compound  symmetry  case  functional  remark  result
Sr2Pt3PdSi4  P-4m2  neutral Pd-on-Si antisite (site 1 of 3), 30-atom cell  hybrid DFT (HSE06)  -  mean density of states in a window of roughly ±0.4 eV centred on EF 0.413 states/eV per atom
hexagonal MgAg6Bi  P-6m2  substitutional gold on the silver site (Au_Ag) (site 2 of 2), 1 in 18  r2SCAN-L  -  mean density of states in a window of roughly ±0.4 eV centred on EF 0.333 states/eV per atom
trigonal Pt2Al3  P-3m1  substitutional indium on the platinum site (In_Pt), 8.33% In  DFT-PBEsol  -  mean density of states in a window of roughly ±0.4 eV centred on EF 0.186 states/eV per atom
Nb4CoP  P4/mcc  -  AM05  -  mean density of states in a window of roughly ±0.4 eV centred on EF 0.901 states/eV per atom
vesignieite BaH2Cu3V2O10  C2/m  substitutional sulfur on the oxygen site (S_O) (site 1 of 4), 1 in 20  DFT-PBEsol  not the ground state; doubtful: two programs disagree under PBEsol  mean density of states in a window of roughly ±0.4 eV centred on EF 0.247 states/eV per atom; net spin magnetization integrated over the cell 1.993 μ_B; maximum site-projected spin moment 0.588 μ_B
tetragonal VRu4Ge3  I4/mmm  -  r2SCAN+rVV10  -  mean density of states in a window of roughly ±0.4 eV centred on EF 0.365 states/eV per atom; spin polarisation in the vicinity of the Fermi level 56.07 %; maximum site-projected spin moment 0.940 μ_B
rhombohedral Pt7Ag6  R-3m  neutral vacant silver site (Va_Ag) (16-fold site), 52-atom cell  DFT (r2SCAN)  -  mean density of states in a window of roughly ±0.4 eV centred on EF 0.479 states/eV per atom
monoclinic Ag5Al7  Pm  -  DFT (r2SCAN)  -  mean density of states in a window of roughly ±0.4 eV centred on EF 0.302 states/eV per atom
tetragonal Ta5GaSi2  I4/mcm  -  DFT-PBEsol  -  mean density of states in a window of roughly ±0.4 eV centred on EF 0.289 states/eV per atom
monoclinic ZrAu6Ag  C2/m  neutral vacant gold site (Va_Au) (next to 1 Ag, 8 Au and 3 Zr), 32-atom cell  hybrid DFT (HSE06)  -  mean density of states in a window of roughly ±0.4 eV centred on EF 0.336 states/eV per atom
monoclinic Zr5Ru6Al  C2/m  substitutional tantalum on the zirconium site (Ta_Zr) (site 3 of 3), 1 in 10  HISS  -  mean density of states in a window of roughly ±0.4 eV centred on EF 0.132 states/eV per atom
alpha-TiO  C2/m  -  DFT (r2SCAN)  doubtful: the average over energy may be far from the value at the Fermi level itself, and can even change the other way  mean density of states in a window of roughly ±0.4 eV centred on EF 0.381 states/eV per atom
tetragonal MgMnRh2  P4/mmm  neutral vacant manganese site (Va_Mn), 32-atom cell  DFT (r2SCAN)  -  mean density of states in a window of roughly ±0.4 eV centred on EF 0.685 states/eV per atom; spin polarisation in the vicinity of the Fermi level 2.71 %; net spin magnetization integrated over the cell 4.132 μ_B; maximum site-projected spin moment 3.960 μ_B
triclinic TaMo3Se6Te2  P1  -  DFT (LDA)  -  mean density of states in a window of roughly ±0.4 eV centred on EF 0.383 states/eV per atom
tetragonal TaPd5Zn4  P4/mmm  -  HISS  -  mean density of states in a window of roughly ±0.4 eV centred on EF 0.263 states/eV per atom
hexagonal ScTe  P63/mmc  -  r2SCAN+SOC  -  mean density of states in a window of roughly ±0.4 eV centred on EF 0.655 states/eV per atom
monoclinic Y4Ir4Ga  C2/m  neutral vacant yttrium site (Va_Y) (7-fold site), 27-atom cell  DFT-PBEsol  -  mean density of states in a window of roughly ±0.4 eV centred on EF 0.575 states/eV per atom
monoclinic Ba2Zr6O13  C2/m  -  mBEEF  -  mean density of states in a window of roughly ±0.4 eV centred on EF 0.120 states/eV per atom
Hf2CN  R3m  neutral C interstitial, 28-atom cell  optB86b-vdW  -  mean density of states in a window of roughly ±0.4 eV centred on EF 0.298 states/eV per atom
trigonal PtAgF6  P-31c  substitutional oxygen on the fluorine site (O_F), 8.33% O  hybrid DFT (HSE06)  -  mean density of states in a window of roughly ±0.4 eV centred on EF 0.252 states/eV per atom
matlockite-type EuOCl  -  neutral interstitial europium (Eu_i), 24-atom cell  DFT-PBEsol  -  mean density of states in a window of roughly ±0.4 eV centred on EF 1.956 states/eV per atom; spin polarisation in the vicinity of the Fermi level 100 %; net spin magnetization integrated over the cell 57 μ_B; maximum site-projected spin moment 6.434 μ_B
LuCu2O4  I41/a  Cd substituting for Cu, 1 in 8  hybrid DFT (HSE06)  doubtful: the cell isn't fully relaxed  mean density of states in a window of roughly ±0.4 eV centred on EF 0.000 states/eV per atom; net spin magnetization integrated over the cell 3 μ_B; maximum site-projected spin moment 0.707 μ_B
Ti4CdCu  Cmmm  -  r2SCAN-L  -  mean density of states in a window of roughly ±0.4 eV centred on EF 0.964 states/eV per atom
hexagonal ZrTiCSe  P63mc  -  DFT (r2SCAN)  -  mean density of states in a window of roughly ±0.4 eV centred on EF 0.283 states/eV per atom